[r²SCAN] Y2Ba2S5 in #10: formation enthalpy = -2.4 eV per atom
[r²SCAN] Sn2La in #65, no spin: formation enthalpy = -0.7 eV per atom